Relaxed structures from a DFT study of a neutral Ga atom on Si's site in clean Si(001)-2×1, strained by +1.5% in its plane

They can include metastable forms and reference structures, such as a clean host or a free molecule. Learned potentials proposed many of the starting structures, and made any amorphous part.

A slab (GaH32Si223, net moment 1 μB), relaxed in r2SCAN+rVV10 with the first 64 atoms held:
256
Lattice="15.6054 0 0 0 15.6054 0 0 0 32.5" pbc="T T F"
H 1.144 1.951 6
H 2.758 1.951 6
H 5.045 1.951 6
H 6.659 1.951 6
H 8.946 1.951 6
H 10.56 1.951 6
H 12.848 1.951 6
H 14.462 1.951 6
H 1.144 5.852 6
H 2.758 5.852 6
H 5.045 5.852 6
H 6.659 5.852 6
H 8.946 5.852 6
H 10.56 5.852 6
H 12.848 5.852 6
H 14.462 5.852 6
H 1.144 9.753 6
H 2.758 9.753 6
H 5.045 9.753 6
H 6.659 9.753 6
H 8.946 9.753 6
H 10.56 9.753 6
H 12.848 9.753 6
H 14.462 9.753 6
H 1.144 13.655 6
H 2.758 13.655 6
H 5.045 13.655 6
H 6.659 13.655 6
H 8.946 13.655 6
H 10.56 13.655 6
H 12.848 13.655 6
H 14.462 13.655 6
Si 0 1.951 6.955
Si 3.901 1.951 6.955
Si 7.803 1.951 6.955
Si 11.704 1.951 6.955
Si 0 5.852 6.955
Si 3.901 5.852 6.955
Si 7.803 5.852 6.955
Si 11.704 5.852 6.955
Si 0 9.753 6.955
Si 3.901 9.753 6.955
Si 7.803 9.753 6.955
Si 11.704 9.753 6.955
Si 0 13.655 6.955
Si 3.901 13.655 6.955
Si 7.803 13.655 6.955
Si 11.704 13.655 6.955
Si 0 0 8.3
Si 3.901 0 8.3
Si 7.803 0 8.3
Si 11.704 0 8.3
Si 0 3.901 8.3
Si 3.901 3.901 8.3
Si 7.803 3.901 8.3
Si 11.704 3.901 8.3
Si 0 7.803 8.3
Si 3.901 7.803 8.3
Si 7.803 7.803 8.3
Si 11.704 7.803 8.3
Si 0 11.704 8.3
Si 3.901 11.704 8.3
Si 7.803 11.704 8.3
Si 11.704 11.704 8.3
Si 1.95 0.001 9.638
Si 5.852 0 9.646
Si 9.753 0 9.638
Si 13.654 0 9.646
Si 1.951 3.902 9.638
Si 5.852 3.901 9.646
Si 9.754 3.902 9.638
Si 13.655 3.901 9.646
Si 1.951 7.802 9.639
Si 5.852 7.802 9.646
Si 9.753 7.802 9.639
Si 13.654 7.802 9.646
Si 1.951 11.704 9.639
Si 5.852 11.704 9.647
Si 9.754 11.704 9.639
Si 13.655 11.704 9.647
Si 1.95 1.952 10.978
Si 5.853 1.951 10.992
Si 9.753 1.951 10.978
Si 13.654 1.951 10.992
Si 1.951 5.852 10.979
Si 5.853 5.851 10.993
Si 9.753 5.852 10.979
Si 13.654 5.851 10.993
Si 1.951 9.752 10.979
Si 5.853 9.753 10.993
Si 9.753 9.753 10.979
Si 13.654 9.753 10.993
Si 1.951 13.657 10.978
Si 5.853 13.655 10.993
Si 9.753 13.655 10.978
Si 13.654 13.655 10.993
Si 0.008 1.951 12.328
Si 3.893 1.952 12.327
Si 7.812 1.952 12.329
Si 11.695 1.951 12.329
Si 0.008 5.85 12.329
Si 3.894 5.851 12.329
Si 7.812 5.851 12.33
Si 11.695 5.852 12.33
Si 0.008 9.752 12.328
Si 3.894 9.752 12.329
Si 7.811 9.753 12.33
Si 11.695 9.752 12.33
Si 0.008 13.654 12.328
Si 3.893 13.658 12.329
Si 7.812 13.655 12.33
Si 11.694 13.656 12.33
Si 0.015 0.001 13.67
Si 3.896 0.004 13.673
Si 7.821 0.002 13.673
Si 11.694 0.002 13.674
Si 0.008 3.9 13.674
Si 3.887 3.9 13.672
Si 7.813 3.901 13.675
Si 11.687 3.901 13.674
Si 0.014 7.801 13.672
Si 3.894 7.801 13.674
Si 7.82 7.801 13.673
Si 11.694 7.802 13.675
Si 0.009 11.703 13.671
Si 3.883 11.705 13.668
Si 7.812 11.704 13.673
Si 11.686 11.704 13.672
Si 1.955 -0.001 15.038
Si 5.861 0.009 14.991
Si 9.757 0.005 15.047
Si 13.659 0.002 14.989
Si 1.948 3.897 15.041
Si 5.848 3.902 14.992
Si 9.75 3.902 15.048
Si 13.648 3.901 14.99
Si 1.954 7.799 15.041
Si 5.859 7.801 14.991
Si 9.757 7.801 15.047
Si 13.659 7.8 14.991
Si 1.947 11.7 15.042
Si 5.844 11.709 14.984
Si 9.749 11.702 15.045
Si 13.65 11.702 14.985
Si 5.864 1.957 16.333
Si 13.652 1.952 16.324
Si 5.857 5.85 16.326
Si 13.65 5.85 16.326
Si 5.848 9.759 16.312
Si 13.651 9.753 16.319
Si 5.85 13.662 16.315
Si 13.656 13.653 16.315
Si 1.953 1.946 16.396
Si 9.755 1.954 16.409
Si 1.951 5.847 16.395
Si 9.753 5.851 16.405
Si 1.948 9.748 16.398
Si 9.751 9.751 16.403
Si 1.951 13.654 16.392
Si 9.753 13.656 16.396
Si 3.945 1.945 17.701
Si 15.566 1.942 17.699
Si 7.773 1.969 17.728
Si 11.746 1.956 17.714
Si 3.942 5.848 17.7
Si 15.565 5.84 17.7
Si 7.765 5.851 17.714
Si 11.742 5.852 17.714
Si 3.942 9.749 17.699
Si 11.745 9.747 17.706
Si 15.56 9.745 17.701
Si 7.751 9.76 17.697
Si 15.567 13.649 17.696
Si 3.941 13.658 17.698
Si 7.758 13.665 17.696
Si 11.748 13.654 17.696
Si 3.987 3.895 19.038
Si 15.577 3.889 19.045
Si 3.93 7.798 19.046
Si 7.712 7.811 19.037
Si 15.514 7.788 19.04
Si 3.978 11.705 19.033
Si 7.758 11.716 19.035
Si 11.783 11.704 19.038
Si 15.572 11.699 19.039
Si 11.748 15.601 19.044
Si 15.526 15.596 19.041
Si 7.729 0.004 19.05
Si 7.799 3.921 19.092
Si 11.783 3.908 19.066
Si 11.719 7.802 19.06
Si 3.939 15.603 19.051
Si 9.773 11.752 20.247
Si 9.738 0.004 20.262
Si 1.988 3.891 20.258
Si 9.814 3.925 20.334
Si 1.911 7.8 20.256
Si 9.694 7.845 20.26
Si 1.982 11.701 20.257
Si 1.919 15.602 20.263
Si 5.877 3.89 20.51
Si 13.694 3.884 20.512
Si 5.82 7.792 20.509
Si 13.62 7.778 20.512
Si 5.871 11.711 20.498
Si 13.684 11.697 20.498
Si 5.829 15.602 20.514
Si 13.632 15.59 20.509
Si 9.755 9.801 21.517
Si 1.954 1.946 21.581
Si 9.767 1.941 21.567
Si 1.946 5.846 21.56
Si 1.944 9.75 21.572
Si 1.952 13.649 21.573
Si 9.76 13.674 21.587
Ga 9.765 5.952 21.713
Si 5.857 1.946 21.906
Si 13.66 1.931 21.903
Si 5.783 5.833 21.903
Si 13.702 5.823 21.915
Si 13.664 9.74 21.875
Si 5.821 9.754 21.878
Si 5.852 13.649 21.905
Si 13.658 13.637 21.9
Si 7.905 9.711 23.049
Si 11.572 9.779 23.026
Si 0.122 1.835 23.122
Si 7.946 1.86 23.089
Si 3.785 2.046 23.12
Si 11.587 1.985 23.113
Si 3.737 5.737 23.116
Si 0.151 5.94 23.111
Si 0.115 9.643 23.111
Si 3.767 9.854 23.116
Si 3.778 13.547 23.115
Si 11.594 13.495 23.125
Si 0.123 13.745 23.112
Si 7.925 13.764 23.122
Si 11.754 5.625 23.272
Si 7.731 5.836 23.255
Si 10.908 7.658 23.84
Si 2.887 7.801 23.843
Si 0.998 11.693 23.842
Si 8.829 11.714 23.834
Si 10.71 15.545 23.843
Si 2.902 15.599 23.845
Si 1.009 3.882 23.851
Si 8.782 3.908 23.895
Si 8.593 7.765 24.202
Si 8.483 0.011 24.527
Si 3.23 3.888 24.54
Si 0.666 7.796 24.525
Si 11.051 11.612 24.503
Si 3.223 11.701 24.532
Si 0.677 15.591 24.529
Si 11.047 3.797 24.59

A slab (GaH32Si223, net moment 1 μB), relaxed in r2SCAN+rVV10 with the first 64 atoms held:
256
Lattice="15.6054 0 0 0 15.6054 0 0 0 32.5" pbc="T T F"
H 1.144 1.951 6
H 2.758 1.951 6
H 5.045 1.951 6
H 6.659 1.951 6
H 8.946 1.951 6
H 10.56 1.951 6
H 12.848 1.951 6
H 14.462 1.951 6
H 1.144 5.852 6
H 2.758 5.852 6
H 5.045 5.852 6
H 6.659 5.852 6
H 8.946 5.852 6
H 10.56 5.852 6
H 12.848 5.852 6
H 14.462 5.852 6
H 1.144 9.753 6
H 2.758 9.753 6
H 5.045 9.753 6
H 6.659 9.753 6
H 8.946 9.753 6
H 10.56 9.753 6
H 12.848 9.753 6
H 14.462 9.753 6
H 1.144 13.655 6
H 2.758 13.655 6
H 5.045 13.655 6
H 6.659 13.655 6
H 8.946 13.655 6
H 10.56 13.655 6
H 12.848 13.655 6
H 14.462 13.655 6
Si 0 1.951 6.955
Si 3.901 1.951 6.955
Si 7.803 1.951 6.955
Si 11.704 1.951 6.955
Si 0 5.852 6.955
Si 3.901 5.852 6.955
Si 7.803 5.852 6.955
Si 11.704 5.852 6.955
Si 0 9.753 6.955
Si 3.901 9.753 6.955
Si 7.803 9.753 6.955
Si 11.704 9.753 6.955
Si 0 13.655 6.955
Si 3.901 13.655 6.955
Si 7.803 13.655 6.955
Si 11.704 13.655 6.955
Si 0 0 8.3
Si 3.901 0 8.3
Si 7.803 0 8.3
Si 11.704 0 8.3
Si 0 3.901 8.3
Si 3.901 3.901 8.3
Si 7.803 3.901 8.3
Si 11.704 3.901 8.3
Si 0 7.803 8.3
Si 3.901 7.803 8.3
Si 7.803 7.803 8.3
Si 11.704 7.803 8.3
Si 0 11.704 8.3
Si 3.901 11.704 8.3
Si 7.803 11.704 8.3
Si 11.704 11.704 8.3
Si 1.951 0 9.639
Si 5.852 0 9.646
Si 9.753 0 9.639
Si 13.655 0 9.643
Si 1.95 3.901 9.64
Si 5.852 3.902 9.647
Si 9.753 3.902 9.639
Si 13.654 3.901 9.646
Si 1.951 7.803 9.639
Si 5.852 7.803 9.647
Si 9.754 7.803 9.639
Si 13.655 7.803 9.646
Si 1.95 11.704 9.64
Si 5.852 11.704 9.647
Si 9.753 11.704 9.639
Si 13.654 11.704 9.646
Si 1.951 1.95 10.98
Si 13.654 1.948 10.989
Si 5.853 1.95 10.992
Si 9.753 1.95 10.979
Si 1.951 5.852 10.98
Si 5.852 5.852 10.994
Si 9.753 5.852 10.979
Si 13.654 5.852 10.992
Si 1.951 9.753 10.98
Si 5.852 9.753 10.994
Si 9.753 9.753 10.979
Si 13.654 9.753 10.992
Si 1.952 13.656 10.98
Si 5.853 13.655 10.992
Si 9.753 13.655 10.979
Si 13.654 13.657 10.989
Si 0.005 1.948 12.327
Si 11.697 1.949 12.326
Si 3.895 1.951 12.33
Si 7.811 1.95 12.33
Si 0.007 5.852 12.329
Si 3.894 5.853 12.331
Si 7.811 5.853 12.331
Si 11.696 5.852 12.328
Si 0.007 9.752 12.329
Si 3.894 9.753 12.331
Si 7.811 9.752 12.331
Si 11.696 9.754 12.328
Si 0.006 13.657 12.327
Si 3.895 13.655 12.33
Si 7.811 13.654 12.33
Si 11.697 13.657 12.326
Si 0.007 0 13.675
Si 3.89 0 13.675
Si 7.811 0 13.675
Si 11.686 0.001 13.672
Si 0.013 3.898 13.668
Si 3.895 3.901 13.675
Si 7.818 3.901 13.674
Si 11.698 3.898 13.669
Si 0.008 7.802 13.675
Si 3.888 7.803 13.675
Si 7.81 7.802 13.677
Si 11.687 7.803 13.672
Si 0.013 11.707 13.668
Si 3.895 11.705 13.675
Si 7.818 11.704 13.674
Si 11.698 11.708 13.669
Si 1.948 0 15.041
Si 5.851 0 14.997
Si 9.748 0 15.046
Si 13.645 0 14.992
Si 1.95 3.898 15.035
Si 5.858 3.906 14.995
Si 9.762 3.898 15.037
Si 13.659 3.902 14.989
Si 1.946 7.803 15.043
Si 5.847 7.803 14.997
Si 9.75 7.803 15.045
Si 13.647 7.803 14.99
Si 1.951 11.707 15.035
Si 5.859 11.699 14.995
Si 9.762 11.707 15.037
Si 13.66 11.703 14.988
Si 5.854 1.954 16.328
Si 13.653 1.953 16.324
Si 5.851 5.853 16.332
Si 13.655 5.852 16.324
Si 5.851 9.752 16.333
Si 13.655 9.754 16.324
Si 5.854 13.651 16.328
Si 13.653 13.653 16.323
Si 1.954 1.95 16.394
Si 9.75 1.953 16.4
Si 1.951 5.844 16.389
Si 9.754 5.843 16.392
Si 1.951 9.761 16.389
Si 9.754 9.762 16.391
Si 1.954 13.655 16.394
Si 9.75 13.653 16.4
Si 15.568 1.949 17.697
Si 3.942 1.954 17.707
Si 7.764 1.957 17.716
Si 11.739 1.955 17.707
Si 3.928 5.861 17.702
Si 7.775 5.862 17.701
Si 11.742 5.853 17.703
Si 15.568 5.855 17.7
Si 3.928 9.743 17.702
Si 7.775 9.744 17.701
Si 11.742 9.752 17.703
Si 15.568 9.751 17.7
Si 3.942 13.65 17.707
Si 7.764 13.649 17.715
Si 11.739 13.65 17.706
Si 15.569 13.657 17.697
Si 3.983 -0.001 19.044
Si 11.786 0 19.042
Si 15.578 0 19.043
Si 3.936 3.907 19.047
Si 15.532 3.9 19.034
Si 3.975 7.802 19.041
Si 7.776 7.803 19.041
Si 3.936 11.697 19.047
Si 15.532 11.706 19.034
Si 7.762 0 19.056
Si 7.71 3.916 19.055
Si 11.735 3.909 19.058
Si 11.795 7.803 19.051
Si 15.58 7.803 19.053
Si 7.71 11.69 19.055
Si 11.735 11.698 19.057
Si 9.786 7.804 20.242
Si 1.985 0 20.267
Si 9.786 0.001 20.263
Si 1.92 3.902 20.264
Si 9.713 3.904 20.279
Si 1.99 7.802 20.26
Si 1.92 11.702 20.264
Si 9.713 11.704 20.278
Si 5.873 0 20.522
Si 13.687 0 20.499
Si 5.813 3.893 20.529
Si 13.637 3.891 20.497
Ga 5.885 7.803 20.537
Si 13.692 7.803 20.498
Si 5.814 11.711 20.528
Si 13.637 11.714 20.497
Si 9.755 1.949 21.586
Si 1.945 1.952 21.577
Si 1.962 5.851 21.583
Si 9.73 5.878 21.592
Si 9.73 9.731 21.591
Si 1.962 9.753 21.583
Si 1.946 13.652 21.576
Si 9.754 13.658 21.587
Si 5.834 1.944 21.905
Si 13.667 1.944 21.893
Si 5.822 5.818 21.926
Si 13.704 5.845 21.878
Si 5.823 9.787 21.925
Si 13.703 9.761 21.878
Si 5.834 13.66 21.905
Si 13.667 13.66 21.894
Si 11.602 1.826 23.111
Si 3.763 1.854 23.129
Si 7.913 2.034 23.118
Si 0.119 2.051 23.118
Si 0.141 5.736 23.125
Si 7.87 5.708 23.133
Si 3.777 5.923 23.149
Si 11.636 5.864 23.075
Si 3.778 9.682 23.149
Si 11.636 9.742 23.075
Si 0.141 9.867 23.125
Si 7.871 9.894 23.132
Si 0.12 13.553 23.118
Si 7.912 13.566 23.12
Si 3.764 13.751 23.128
Si 11.601 13.78 23.11
Si 0.994 -0.001 23.848
Si 8.818 15.603 23.847
Si 2.866 3.893 23.884
Si 10.718 3.853 23.858
Si 0.997 7.802 23.852
Si 8.612 7.8 23.856
Si 2.868 11.712 23.883
Si 10.716 11.753 23.858
Si 10.91 7.803 24.177
Si 3.217 0 24.536
Si 11.047 0 24.55
Si 8.498 3.877 24.521
Si 3.217 7.803 24.519
Si 8.497 11.724 24.525
Si 0.635 3.886 24.559
Si 0.637 11.718 24.557

A slab (GaH32Si223, net moment 1 μB), relaxed in r2SCAN+rVV10 with the first 64 atoms held:
256
Lattice="15.6054 0 0 0 15.6054 0 0 0 32.5" pbc="T T F"
H 1.144 1.951 6
H 2.758 1.951 6
H 5.045 1.951 6
H 6.659 1.951 6
H 8.946 1.951 6
H 10.56 1.951 6
H 12.848 1.951 6
H 14.462 1.951 6
H 1.144 5.852 6
H 2.758 5.852 6
H 5.045 5.852 6
H 6.659 5.852 6
H 8.946 5.852 6
H 10.56 5.852 6
H 12.848 5.852 6
H 14.462 5.852 6
H 1.144 9.753 6
H 2.758 9.753 6
H 5.045 9.753 6
H 6.659 9.753 6
H 8.946 9.753 6
H 10.56 9.753 6
H 12.848 9.753 6
H 14.462 9.753 6
H 1.144 13.655 6
H 2.758 13.655 6
H 5.045 13.655 6
H 6.659 13.655 6
H 8.946 13.655 6
H 10.56 13.655 6
H 12.848 13.655 6
H 14.462 13.655 6
Si 0 1.951 6.955
Si 3.901 1.951 6.955
Si 7.803 1.951 6.955
Si 11.704 1.951 6.955
Si 0 5.852 6.955
Si 3.901 5.852 6.955
Si 7.803 5.852 6.955
Si 11.704 5.852 6.955
Si 0 9.753 6.955
Si 3.901 9.753 6.955
Si 7.803 9.753 6.955
Si 11.704 9.753 6.955
Si 0 13.655 6.955
Si 3.901 13.655 6.955
Si 7.803 13.655 6.955
Si 11.704 13.655 6.955
Si 0 0 8.3
Si 3.901 0 8.3
Si 7.803 0 8.3
Si 11.704 0 8.3
Si 0 3.901 8.3
Si 3.901 3.901 8.3
Si 7.803 3.901 8.3
Si 11.704 3.901 8.3
Si 0 7.803 8.3
Si 3.901 7.803 8.3
Si 7.803 7.803 8.3
Si 11.704 7.803 8.3
Si 0 11.704 8.3
Si 3.901 11.704 8.3
Si 7.803 11.704 8.3
Si 11.704 11.704 8.3
Si 1.951 0 9.639
Si 5.852 0 9.646
Si 9.753 0 9.64
Si 13.655 0 9.643
Si 1.951 3.901 9.639
Si 5.852 3.902 9.647
Si 9.754 3.901 9.64
Si 13.655 3.901 9.646
Si 1.95 7.803 9.639
Si 5.852 7.803 9.646
Si 9.753 7.803 9.64
Si 13.655 7.803 9.646
Si 1.951 11.704 9.639
Si 5.852 11.704 9.647
Si 9.754 11.704 9.639
Si 13.655 11.704 9.646
Si 13.655 1.948 10.989
Si 1.951 1.95 10.979
Si 5.851 1.95 10.993
Si 9.753 1.95 10.98
Si 1.951 5.852 10.979
Si 5.852 5.852 10.993
Si 9.753 5.852 10.98
Si 13.655 5.852 10.992
Si 1.951 9.753 10.979
Si 5.851 9.753 10.993
Si 9.753 9.754 10.981
Si 13.655 9.753 10.991
Si 1.951 13.655 10.979
Si 5.851 13.655 10.992
Si 9.752 13.654 10.981
Si 13.655 13.657 10.989
Si 0.007 1.949 12.326
Si 11.698 1.948 12.327
Si 3.893 1.951 12.33
Si 7.809 1.951 12.331
Si 0.008 5.852 12.329
Si 3.893 5.853 12.331
Si 7.81 5.852 12.331
Si 11.697 5.853 12.329
Si 0.009 9.753 12.328
Si 3.893 9.753 12.33
Si 7.809 9.753 12.331
Si 11.698 9.754 12.329
Si 0.007 13.656 12.326
Si 3.893 13.655 12.33
Si 7.808 13.653 12.331
Si 11.699 13.657 12.326
Si 0.018 0 13.673
Si 3.894 0 13.675
Si 7.817 0 13.674
Si 11.696 0 13.674
Si 0.006 3.898 13.669
Si 3.886 3.902 13.674
Si 7.809 3.901 13.675
Si 11.691 3.899 13.667
Si 0.017 7.803 13.672
Si 3.894 7.803 13.677
Si 7.816 7.803 13.675
Si 11.696 7.804 13.674
Si 0.007 11.707 13.669
Si 3.886 11.704 13.673
Si 7.807 11.703 13.676
Si 11.693 11.708 13.668
Si 1.956 0 15.046
Si 5.856 -0.001 14.994
Si 9.756 0 15.044
Si 13.662 -0.001 14.99
Si 1.942 3.899 15.037
Si 5.845 3.907 14.996
Si 9.753 3.9 15.035
Si 13.649 3.903 14.989
Si 1.954 7.803 15.045
Si 5.856 7.803 14.996
Si 9.758 7.804 15.043
Si 13.662 7.804 14.99
Si 1.943 11.707 15.037
Si 5.843 11.698 14.998
Si 9.754 11.707 15.032
Si 13.653 11.703 14.991
Si 5.852 1.953 16.324
Si 13.655 1.951 16.321
Si 5.851 5.855 16.333
Si 13.653 5.854 16.323
Si 5.851 9.749 16.336
Si 13.657 9.752 16.327
Si 5.852 13.653 16.326
Si 13.659 13.654 16.324
Si 1.954 1.953 16.4
Si 9.751 1.953 16.395
Si 1.948 5.844 16.391
Si 9.753 5.846 16.389
Si 1.95 9.761 16.393
Si 9.754 9.764 16.387
Si 1.956 13.653 16.4
Si 9.751 13.651 16.394
Si 3.943 1.955 17.712
Si 7.762 1.957 17.707
Si 11.742 1.952 17.699
Si 15.567 1.954 17.702
Si 3.925 5.864 17.702
Si 7.775 5.866 17.7
Si 11.74 5.859 17.701
Si 15.565 5.856 17.702
Si 3.925 9.741 17.707
Si 7.778 9.748 17.7
Si 11.74 9.752 17.699
Si 15.571 9.752 17.708
Si 3.943 13.648 17.714
Si 7.764 13.645 17.706
Si 11.742 13.651 17.697
Si 15.573 13.651 17.707
Si 15.526 0.003 19.043
Si 3.993 3.912 19.048
Si 7.767 3.912 19.046
Si 11.779 3.906 19.037
Si 15.568 3.905 19.048
Si 7.731 7.809 19.036
Si 11.783 11.702 19.041
Si 7.726 15.602 19.037
Si 11.731 15.602 19.035
Si 3.945 0.002 19.055
Si 3.92 7.796 19.054
Si 11.727 7.807 19.054
Si 15.513 7.799 19.058
Si 3.998 11.693 19.053
Si 7.767 11.696 19.055
Si 15.578 11.701 19.058
Si 1.984 3.904 20.259
Si 9.783 3.907 20.263
Si 1.91 7.805 20.264
Si 9.713 7.807 20.26
Si 1.997 11.697 20.27
Si 9.787 11.7 20.268
Si 1.922 15.598 20.269
Si 9.722 15.603 20.263
Si 5.886 3.904 20.526
Si 13.675 3.905 20.503
Ga 5.825 7.822 20.529
Si 13.612 7.813 20.5
Si 5.887 11.705 20.538
Si 13.679 11.704 20.506
Si 5.838 15.594 20.513
Si 13.619 15.598 20.49
Si 1.939 1.963 21.578
Si 9.759 1.953 21.568
Si 1.949 5.836 21.596
Si 9.744 5.856 21.582
Si 1.963 9.748 21.599
Si 9.741 9.754 21.591
Si 1.957 13.65 21.587
Si 9.759 13.653 21.577
Si 5.901 1.941 21.88
Si 13.623 1.94 21.875
Si 5.899 5.839 21.914
Si 13.617 5.864 21.886
Si 5.86 9.783 21.947
Si 13.636 9.757 21.902
Si 5.869 13.657 21.909
Si 13.643 13.657 21.891
Si 0.073 1.825 23.091
Si 7.952 1.852 23.125
Si 3.828 1.972 23.081
Si 11.577 2.05 23.112
Si 3.845 5.836 23.103
Si 11.567 5.75 23.12
Si 0.069 5.979 23.107
Si 0.104 9.673 23.11
Si 11.575 9.866 23.126
Si 3.794 13.542 23.131
Si 11.586 13.553 23.119
Si 0.107 13.749 23.1
Si 7.942 13.751 23.128
Si 7.932 5.938 23.154
Si 7.919 9.683 23.155
Si 3.801 9.908 23.155
Si 2.88 15.57 23.842
Si 10.708 15.603 23.847
Si 0.791 3.901 23.863
Si 8.835 3.901 23.875
Si 10.706 7.81 23.858
Si 2.906 7.861 23.85
Si 0.986 11.714 23.861
Si 8.836 11.71 23.885
Si 3.081 3.905 24.192
Si 8.486 -0.001 24.539
Si 11.066 3.893 24.544
Si 0.67 7.82 24.497
Si 8.486 7.811 24.535
Si 0.65 15.598 24.512
Si 3.201 11.727 24.574
Si 11.067 11.716 24.555
